First-principles data

With PBEsol, we obtain for In₃Ga₂AlSb₆ [#8] (-1.5% equibiaxial strain in (001)) a volume of 31 Å^3/atom.